Calculated properties

* rock-salt calcium oxide (Fm$\bar{3}$m, cubic), -2.4% biaxial strain in the (110) plane: GGA-PBEsol electron effective mass m* 0.54 m_e [observed: unstrained CaO (phase not stated): electron mass = 0.68 m_e (700 to 800 K, polaron, Hall mobility)]
* Cd$_7$ZnSeTe$_7$ (R3m, rhombohedral): r²SCAN electron effective mass m* 0.10 m_e
* BeCd4S5 (I-4), +1.5% biaxial strain in the (001) plane: HSE electron effective mass m* 0.20 m_e
* Zn$_4$Mg$_3$Se$_3$Te$_4$ (R3m, rhombohedral): GGA-PBEsol electron effective mass m* 0.11 m_e
* oxygen difluoride (Pnma, orthorhombic), at 4 GPa: r2SCAN+D3(BJ) (remark: doubtful) electron effective mass m* 1.62 m_e
* C$_6$H$_8$Cl$_2$N$_2$Pd (P2/c, monoclinic): GGA-PBEsol electron effective mass m* 1.71 m_e
* Ga4Al3As7 (R3), at 4 GPa: r²SCAN electron effective mass m* 0.34 m_e
* SrY2H8 (P4/mmm): mBEEF electron effective mass m* 0.63 m_e
* RbCuF$_6$ (R$\bar{3}$, rhombohedral): r²SCAN (remark: doubtful) electron effective mass m* 5.07 m_e
* SnGe2SiO8 (Cmmm), -0.8% uniaxial strain along [010]: GGA-PBEsol electron effective mass m* 0.25 m_e
* CdZn$_3$O$_4$ (Cm, monoclinic): r²SCAN electron effective mass m* 0.14 m_e
* In$_2$Al$_3$AsP$_4$ (R3m, rhombohedral), +1.6% biaxial strain in the (0001) plane: r²SCAN electron effective mass m* 0.37 m_e
* Zn$_2$Si$_2$As$_3$Sb (C2, monoclinic): HSEsol electron effective mass m* 0.15 m_e
* CdInGaGeN4 (I-4), -3% uniaxial strain along [100]: r²SCAN electron effective mass m* 0.11 m_e
* α-cristobalite GeO2 (P41212), +1.6% biaxial strain in the (100) plane: AK13 electron effective mass m* 0.67 m_e
* CsTlCu$_2$Br$_4$ (I222, orthorhombic): HSEsol (remark: doubtful: this method may have relaxed the cell to another structure than the given one) electron effective mass m* 0.69 m_e